{"compound": "intermetallic PdNi", "system": "(001) slab, ~9 Å thick ({311} of the parent cubic lattice), outermost Pd replaced by Cu", "method": "PBEsol", "near-Fermi-level density of states (DOS, window half-width ≈ 0.2 eV) [states/eV per atom]": 1.471, "spin polarization near the Fermi level [%]": -73.97, "largest single-site spin moment (m_max) [μB]": 0.617}
{"compound": "magnesium nickel carbide (Mg2Ni4C)", "space_group": "I4_1/amd", "system": "(001)-oriented surface, 11.2 Å thick layer", "method": "BLYP", "computed electronic band gap [eV]": 0.00}
{"compound": "NiAl2", "system": "(100) film, about 8 Å thick ({100} on the underlying tetragonal axes), with Si for the outermost Al", "method": "HSE06", "remark": "doubtful", "near-Fermi-level density of states (DOS, window half-width ≈ 0.2 eV) [states/eV per atom]": 0.196}
{"compound": "titanium cobalt palladium arsenide (Ti3Co2Pd2As4)", "space_group": "Pm", "system": "neutral missing arsenic atom (next to 3 Co, 1 Pd and 4 Ti), supercell size: 33 atoms, reference: pure elements", "method": "HSE06", "remark": "doubtful: it includes the strain energy of another functional's geometry", "formation energy E_f [eV]": 0.89}
{"compound": "Ti4Ni4GeSi3", "space_group": "Pm", "method": "PBEsol", "unit cell dimension a [Å]": 6.119, "lattice parameter b [Å]": 3.645, "c-axis length [Å]": 6.986, "β (conventional cell) [°]": 90.27}
{"compound": "Sr2AlNbO6", "space_group": "Fm-3m", "system": "Te substituting for Al, 1 in 4", "method": "PBEsol+DMFT", "highest long-lived on-site d-electron moment in the paramagnetic (PM) phase [μB]": 0.759, "maximum instantaneous local moment of a d shell [μB]": 1.512}
{"compound": "Sr2SbBr", "space_group": "I4_1/amd", "method": "r2SCAN", "heat of formation [eV atom⁻¹]": -1.79}
{"compound": "intermetallic Sr3Ag2In9", "space_group": "C2/m", "system": "neutral indium-on-strontium antisite defect (17-fold site), simulation box of 28 atoms", "method": "PBEsol", "near-Fermi-level density of states (DOS, window half-width ≈ 0.4 eV) [states/eV per atom]": 0.327}
{"compound": "Rb2CdCl2Br2", "space_group": "I4/mmm", "method": "PET-OMAD-S+D3(BJ) (machine-learned potential)", "atomic volume [Å^3/atom]": 30.9}
{"compound": "LaRh6Si3Sb", "space_group": "P-6m2", "system": "germanium replacing silicon, on 1 of 9 sublattice sites", "method": "r2SCAN-L", "near-Fermi-level density of states (DOS, window half-width ≈ 0.4 eV) [states/eV per atom]": 0.422}
{"compound": "rocksalt titanium carbide", "lab value": "Poisson's ratio 0.19 (face centered cubic), longitudinal speed of sound 10.12 km/s (ceramic, ultrasonic pulse-echo), transverse speed of sound 6.1 km/s (ceramic, 96% dense, pulse-echo ultrasonic), Debye temperature 923 K", "method": "PBEsol", "ν_VRH": 0.212, "polycrystalline longitudinal sound velocity [km s⁻¹]": 10.18, "shear sound speed (polycrystalline) [km s⁻¹]": 6.157, "Debye temperature (elastic) [K]": 943.6}
{"compound": "CoPtGe2", "space_group": "P21/m", "system": "Ru substituting for Co, 1 in 8", "method": "r2SCAN", "energy of substitution [eV]": -0.17}
{"compound": "intermetallic Ba3Ca", "space_group": "P-6m2", "system": "(11-20)-oriented surface, 6.3 Å thick layer", "method": "HSE06", "remark": "doubtful: a label or description may not fit the structure that was computed", "near-Fermi-level density of states (DOS, window half-width ≈ 0.2 eV) [states/eV per atom]": 1.250}
{"compound": "intermetallic V2Ir3Al", "space_group": "P4/mmm", "system": "cadmium replacing aluminum, on 1 of 4 sublattice sites", "method": "PBEsol", "near-Fermi-level density of states (DOS, window half-width ≈ 0.4 eV) [states/eV per atom]": 0.822}
{"compound": "Ti2BN", "space_group": "Cmcm", "system": "(100)-oriented surface, 7.8 Å thick layer", "method": "HSE06", "WF [eV]": 3.68}
{"compound": "chromium nickel sulfide (CrNi3S4)", "space_group": "P-43m", "system": "chlorine replacing sulfur, on 1 of 16 sublattice sites", "method": "PBEsol", "near-Fermi-level density of states (DOS, window half-width ≈ 0.4 eV) [states/eV per atom]": 0.732, "total spin moment per cell [μB]": 0.000, "largest single-site spin moment (m_max) [μB]": 0.000}
{"compound": "lithium rhodium selenide (LiRhSe2)", "space_group": "P-3m1", "method": "MGGAC", "remark": "doubtful: the k-mesh, or the interpolation on it, may be too coarse", "refractive index at a wavelength of 589 nm": 3.575, "Im(ñ) at 193 nm": 1.194}
{"compound": "intermetallic Co5Cu3", "space_group": "Fmm2", "system": "neutral missing cobalt atom (next to 7 Co and 5 Cu), Co-rich limit, 32-atom supercell", "method": "PET-OMat-S (machine-learned potential)", "formation energy E_f [eV]": 1.33}
{"compound": "intermetallic Mo2WAl", "space_group": "P4/mmm", "method": "HSE06", "near-Fermi-level density of states (DOS, window half-width ≈ 0.4 eV) [states/eV per atom]": 0.560, "shear modulus (VRH average) [GPa]": 101.1, "Young's modulus E in the Hill approximation [GPa]": 267.1, "C11 [GPa]": 340.7, "C12 [GPa]": 209.2, "C13 [GPa]": 178.7}
{"compound": "intermetallic CaMgCu", "space_group": "P-62m", "method": "SevenNet-l3i5 (machine-learned potential)", "shear modulus (VRH average) [GPa]": 16.03, "Young's modulus E in the Hill approximation [GPa]": 42.47, "C11 [GPa]": 59.22, "C12 [GPa]": 27.12, "C13 [GPa]": 35.19, "C33 [GPa]": 50.18}
{"compound": "PbClI", "space_group": "P3m1", "system": "two-dimensional crystal, 4 layers thick", "method": "rev-vdW-DF2", "remark": "doubtful", "valence band maximum below the vacuum level [eV]": 6.16}
{"compound": "intermetallic SrCuBi", "space_group": "P4/nmm", "method": "HSE06", "near-Fermi-level density of states (DOS, window half-width ≈ 0.4 eV) [states/eV per atom]": 0.073}
{"compound": "BaN3Cl", "space_group": "P21/m", "method": "LAK", "remark": "doubtful: it includes the strain energy of another functional's geometry", "heat of formation [eV atom⁻¹]": -1.16}
{"compound": "TiZn3", "space_group": "P63/mmc", "system": "(0001) surface, 8.5 Å film", "method": "HSE06", "near-Fermi-level density of states (DOS, window half-width ≈ 0.2 eV) [states/eV per atom]": 0.464}
{"compound": "titanium tantalum niobium nitride (TiTaNb2N4)", "space_group": "P4mm", "system": "(110)-oriented surface, 10.8 Å thick layer", "method": "PBEsol", "near-Fermi-level density of states (DOS, window half-width ≈ 0.2 eV) [states/eV per atom]": 0.458}
{"compound": "Rb2AsOF5", "space_group": "I4mm", "system": "(100)-oriented surface, 11.8 Å thick layer", "method": "r2SCAN+D3(BJ)", "valence band maximum below the vacuum level [eV]": 6.49}
{"compound": "EuAl2Ge2", "space_group": "P-3m1", "system": "(11-20) surface, 6.3 Å film", "method": "r2SCAN", "net spin moment [μ_B/atom]": 1.40}
{"compound": "cesium gold hydride (Cs2AuH5)", "space_group": "I4mm", "system": "(100)-oriented surface, 15.5 Å thick layer", "method": "TASK", "CBM depth below vacuum [eV]": 0.40}
{"compound": "BaAuSn3", "space_group": "I4mm", "system": "(100) surface, 7.5 Å film", "method": "HSE06", "WF [eV]": 3.77}
{"compound": "FeGe3", "space_group": "P-1", "method": "MACE-MPA-0 (machine-learned potential)", "atomic volume [Å^3/atom]": 15.8}
{"compound": "intermetallic TiV4Pt5", "space_group": "P4/mmm", "system": "(110)-oriented surface, 7.6 Å thick layer", "method": "optB88-vdW", "WF [eV]": 4.80}
{"compound": "mercury zinc telluride (HgZnTe2)", "space_group": "Pmn2_1", "system": "(100)-oriented surface, 4.4 Å thick layer", "method": "r2SCAN", "surface formation energy [J m⁻²]": 0.18}